Calculated properties

* trigonal HgZn$_{3}$S$_{2}$Te$_{2}$ [P3m1], biaxially strained by -1.5% in the (0001) plane: PET-OMAD-S (machine-learned potential) energy relative to the unstrained cell 3.294 meV/atom, mean in-plane stress, positive in tension -1.452 GPa
* Na2CaOF2 [P4/mmm], -1% biaxial strain in the (001) plane: PBE energy relative to the unstrained cell 1.003 meV/atom, mean in-plane stress, positive in tension -0.982 GPa
* orthorhombic HfTiO$_{4}$ (hafnium titanate) [Pnc2], biaxially strained by +2.4% in the (001) plane: MACE-MPA-0 (machine-learned potential) energy relative to the unstrained cell 13.53 meV/atom, mean in-plane stress, positive in tension 7.813 GPa
* cubic Nb$_{6}$PtAu [Pm-3], biaxially strained by -0.8% in the (001) plane: MACE-MPA-0 (machine-learned potential) energy relative to the unstrained cell 2.493 meV/atom, mean in-plane stress, positive in tension -2.884 GPa
* WMoS$_{4}$, two-dimensional (2D) nanosheet, +1% in-plane uniaxial strain perpendicular to the shortest lattice vector: GFN1-xTB (tight binding) energy relative to the unstrained cell 0.871 meV/atom, uniaxial stress, positive in tension 0.906 N/m
* WMo3N4 [P-3m1], +4.5% biaxial strain in the (0001) plane, other dimensions held: PET-OMat-S (machine-learned potential) energy relative to the unstrained cell 93.51 meV/atom, mean in-plane stress, positive in tension 29.15 GPa
* orthorhombic HfZr$_{3}$O$_{8}$ [Pmm2], biaxially strained by -1% in the (100) plane: PET-OMat-S (machine-learned potential) energy relative to the unstrained cell 1.965 meV/atom, mean in-plane stress, positive in tension -2.801 GPa
* Ba2STe [R-3m], -1.5% biaxial strain in the (0001) plane: PBEsol energy relative to the unstrained cell 3.172 meV/atom, mean in-plane stress, positive in tension -0.894 GPa